Simulation summary

At the PBEsol+D3(BJ) level, the (001) facet of orthorhombic BaBr2 in Pnma (9.9 Å thick layer) (remark: doubtful: it includes the strain energy of another functional's geometry) shows a surface energy per unit area of 0.4 J/m2. At the SevenNet-l3i5 (machine-learned potential) level, the (11-20) facet of rosiaite (PbSb2O6) (10.8 Å thick layer) shows a surface energy per unit area of 0.9 J/m2. According to PET-OMAD-S (machine-learned potential), the (001) facet of Pb3S2Se in Immm (6.3 Å thick layer) has a surface energy per unit area of 0.7 J/m2. According to PET-OMat-S (machine-learned potential), the (100) surface of Y2ScInN4 in I4/mmm (9.5 Å film) has a surface energy per unit area of 0.8 J/m2. At the DFT (r2SCAN) level, the (10-10) facet of Sc2InN3 in P-3m1 (8.4 Å thick layer) shows a surface energy per unit area of 3.0 J/m2. At the PET-OMAD-S (machine-learned potential) level, the (10-10) surface of TaMoN2 in P-3m1 (10.0 Å film) shows a surface energy per unit area of 1.9 J/m2. According to PET-OMat-S (machine-learned potential), the (11-20) facet of In2NSb in R3m (5.8 Å thick layer) has a surface energy per unit area of 0.3 J/m2. According to DFT (PBE), the (11-20) facet of PdNiSeTe in P3m1 (4.0 Å thick layer) has a surface energy per unit area of 0.3 J/m2. At the MACE-MPA-0 (machine-learned potential) level, the (10-10) facet of Sn3SeTe2 in P-3m1 (11.4 Å thick layer) shows a surface energy per unit area of 0.2 J/m2. According to DFT (PBEsol), the (10-10) surface of CrFeSb2 in P-3m1 (10.2 Å film) has a surface energy per unit area of 1.3 J/m2. At the PW91 level, the (101) surface of L10 AuAg in P4/mmm (9.6 Å film) (remark: doubtful: it includes the strain energy of another functional's geometry) shows a surface energy per unit area of 0.7 J/m2. According to DFT (PBEsol), the (110) facet of Heusler VMn2Al in Fm-3m (8.1 Å thick layer) (remark: doubtful) has a surface energy per unit area of 2.8 J/m2. At the PBE+D4 level, the (001) facet of B1 MgO (17.0 Å thick layer) (remark: doubtful: it includes the strain energy of another functional's geometry) shows a surface energy per unit area of 1.1 J/m2. As measured, it has a surface energy of 1.2 J/m² ((001) face, extrapolated to 0 K). At the DFT (PBEsol) level, the (100) facet of In3PAs2 in Imm2 (6.4 Å thick layer) shows a surface energy per unit area of 0.6 J/m2. According to DFT-LDA, the (001) facet of B20 CoGe in P213 (13.9 Å thick layer) (remark: doubtful: it includes the strain energy of another functional's geometry) has a surface energy per unit area of 1.8 J/m2. According to PET-MAD-S 1.6 (machine-learned potential), the (010) facet of ordered Zr0.5Ti0.5Si2 in P21/m (5.4 Å thick layer) has a surface energy per unit area of 1.8 J/m2. According to DFT (PBE), the (100) facet of Zr2Ni2In in P4/mbm (3.6 Å thick layer) has a surface energy per unit area of 1.8 J/m2. According to DFT (PBEsol), the (11-20) facet of FePd in R-3m (6.7 Å thick layer) has a surface energy per unit area of 2.0 J/m2. According to DFT-LDA, the (111) surface of cubic Ag2O in Pn-3m (8.1 Å film) (remark: doubtful: it includes the strain energy of another functional's geometry) has a surface energy per unit area of 0.7 J/m2. At the revPBE level, the (11-20) facet of wurtzite GaSb (6.6 Å thick layer) (remark: doubtful: it includes the strain energy of another functional's geometry) shows a surface energy per unit area of 0.3 J/m2. According to r2SCAN+rVV10, the (100) facet of HInO2 in Pmn21 (13.3 Å thick layer) has a surface energy per unit area of 1.6 J/m2. At the PET-OMat-S (machine-learned potential) level, the (11-20) facet of NiAs-type CrTe in P63/mmc (6.1 Å thick layer) shows a surface energy per unit area of 0.5 J/m2. At the DFT (r2SCAN) level, the (100) facet of Pd4S in P-421c (7.7 Å thick layer) shows a surface energy per unit area of 1.4 J/m2. At the RPBE level, the (110) facet of Fe3Sn in Fm-3m (8.4 Å thick layer) (remark: doubtful: it includes the strain energy of another functional's geometry) shows a surface energy per unit area of 1.4 J/m2.